First-principles data

Within HSE06, an O atom (bonded to 1 Ga at 1.89 Å, 2 Zn at 2.03 to 2.14 Å and 1 In at 2.10 Å; 2.7 Å into the amorphous InGaZnO4 from the interface) in a stack of a-SiO2/a-InGaZnO4 stack (remark: one small model of the interface) is found to have an IAO partial charge on O in the ground state of -0.99 e.
HfF4(100) with a single HfF4 unit added (1.52 nm² supercell) was studied in HSE06-D3(BJ)//r2SCAN+rVV10, where its highest occupied state of the slab relative to the vacuum level equals -11.68 eV and its LUMO level of the slab relative to vacuum equals -4.45 eV.